First-principles data

r2SCAN with semicore states run on amorphous Ga₂O₃, O atom (bonded to 3 Ga at 1.84 to 1.96 Å), non-defective cell, melt-quench realization 7 (remark: such values missed their lab check; a learned potential made the glass) finished: ¹⁷O quadrupole coupling C_Q (eQV_zz/h) = 6.13 MHz
HSE06 on r2SCAN geometries run on amorphous In-Zn-O with In:Zn = 1:2, O atom (bonded to 4 Zn; 2.65 Å from the defect) at an O vacancy (charge +2; the missing O was bonded to 2 In and 2 Zn; nearest metals In at 2.4 Å, In at 2.4 Å, Zn at 2.5 Å, Zn at 2.5 Å and Zn at 2.8 Å) (remark: such values missed their lab check; a learned potential made the glass; includes a lasting rearrangement of the glass) finished: ¹⁷O quadrupole coupling C_Q (eQV_zz/h) = -1.41 MHz